Compound; System; Method; Remark; Quadrupole coupling constant C_Q of ¹¹⁵In [MHz]; Electric field gradient asymmetry parameter
low-density a-InGaZnO4 (ρ = 4.75 g/cm³); "In atom (with a share of the trapped electrons; neighbours O at 2.27, 2.27, 2.29 and 2.40 Å; nearest metal Zn at 2.68 Å; 1.6 Å from the defect) at an O vacancy (charge 0; the missing O was bonded to 1 In and 3 Zn; nearest metals Zn at 1.6 Å, In at 1.6 Å, Zn at 2.3 Å, Zn at 3.0 Å and Zn at 3.1 Å)"; HSE06 on r²SCAN geometries; "such values missed their lab check, which had only other elements; a learned potential made the glass; includes a lasting rearrangement of the glass"; -212; 0.26